First-principles data

Crystal	Symmetry	Case	Theory	Surface energy [J/m²]
SrGa₂As₂O₇	R32, No. 155	(10-14) slab	r2SCAN meta-GGA	0.76